* C2H4N6O4 (space group P-1): r²SCAN+rVV10 number of electrons in occupied 2p states per C atom 2.4, occupied C 2p band center relative to the valence band maximum -5.03 eV, number of electrons in occupied 1s states per H atom 0.5, occupied H 1s band center relative to the valence band maximum -6.52 eV, number of electrons in occupied 2p states per O atom 4.4, occupied O 2p band center relative to the valence band maximum -2.81 eV
* BiSc2P (space group R-3m): r2SCAN meta-GGA mean Sc Bader volume 11.6 Å3, mean Bi Bader volume 37.4 Å3, mean P Bader volume 29.6 Å3
* Y2Mn3RuGe4 (space group P-4m2): r2SCAN meta-GGA mean Y Bader volume 15.8 Å3, mean Mn Bader volume 13.7 Å3, mean Ru Bader volume 20.0 Å3, mean Ge Bader volume 21.1 Å3
* GaFeTeO6 (space group P-31c): r²SCAN+U electron DOS mass mde 13 m_e, conduction-band effective DOS at 300 K 1.2e+21 cm^-3, CB1–CB2 separation within the CBM spin channel 0.06 eV, hole effective mass 3.5 m_e, hole density-of-states effective mass 7.4 m_e, effective valence band density of states (300 K) 5e+20 cm^-3
* Na2ClF6 (space group P21/c): r2SCAN meta-GGA number of electrons in occupied 3p states per Cl atom 3.1, occupied Cl 3p band center relative to the valence band maximum -6.32 eV, number of electrons in occupied 2p states per F atom 5.5, occupied F 2p band center relative to the valence band maximum -2.49 eV
* AuSbI4 (space group C2/c): r²SCAN+rVV10 number of electrons in occupied 5d states per Au atom 9.7, occupied Au 5d band center relative to the valence band maximum -2.44 eV, number of electrons in occupied 5s states per Sb atom 2.0, occupied Sb 5s band center relative to the valence band maximum -8.25 eV, number of electrons in occupied 5p states per Sb atom 2.4, number of electrons in occupied 5p states per I atom 5.2
* PrLaCs2S4 (space group P2/m): r²SCAN+rVV10 electron m* (∥ b) 0.54 m_e, effective mass of electrons at an angle of 10° to the crystallographic a axis 0.55 m_e, electron effective mass at 10° from c* 0.64 m_e
* AuAgCuMg (space group F-43m): r2SCAN meta-GGA ε2^inter(0.5 eV) 70, ε2^inter(0.75 eV) 42, ε2^inter(1 eV) 13, ε2^inter(1.25 eV) 5.8, ε2^inter(1.5 eV) 3.1, ε2^inter(2 eV) 1.2